formula  symmetry  case  lab value  functional  remark  result
ScHf6N9  C2/m  -  -  DFT-r2SCAN  -  energy of formation -1.89 eV per atom
tetragonal MoSi2  -  (110) surface  MoSi2 (I4/mmm): work function = 4.73 eV  DFT-r2SCAN  -  work function 4.09 eV
InSe  R-3m, No. 166  -  InSe (phase not stated): formation enthalpy = -28.2 kcal/mol (298 K, combustion calorimetry)  DFT-r2SCAN  -  energy of formation -0.67 eV per atom
Cs2In2Al  Immm, No. 71  -  -  r2SCAN+rVV10  -  shear modulus 16 GPa; Young's modulus 38 GPa
ScCuGe  P-62m, No. 189  -  -  DFT-HSE06  -  net moment 0.00 μB per atom
Nb2Se  P4/nmm  -  -  vdW-DF-cx  -  calculated band gap 0.00 eV
Mo3ZnSi5  P6122, No. 178  -  -  DFT-r2SCAN  -  energy of formation -0.36 eV per atom
ThTaN3  R3m, No. 160  -  -  DFT-r2SCAN  -  energy of formation -1.58 eV per atom
KMnSe2  I-4m2, No. 119  -  -  DFT-r2SCAN  -  volume 26.7 Å³ per atom
Hf2TiO6  Pbcn  -  -  DFT-r2SCAN  -  volume 11.4 Å³ per atom
Pr3RhTe4  Cc, No. 9  -  -  DFT-HSE06  4f levels left out  calculated band gap 0.99 eV
Sc3Zr7C9  P1  -  -  DFT-r2SCAN  -  shear modulus 140 GPa; Young's modulus 335 GPa
Ti5S8  C2/m, No. 12  -  -  DFT-r2SCAN  -  net moment 0.00 μB per atom
KHf2SbS6  P-31m, No. 162  -  -  DFT-r2SCAN  -  density 4.16 g/cm³; cohesive energy 4.83 eV/atom
Hf2AlB6  P6/mmm  -  -  DFT-r2SCAN  -  energy of formation -0.67 eV per atom
Zn2BPN4  I-4  -  -  DFT-r2SCAN  -  net moment 0.00 μB per atom